First-principles data

Q: What does r2SCAN meta-GGA give for monoclinic CaMnO8Se2 (C2/m)?
A: The cell volume per atom is 14 Å³/atom.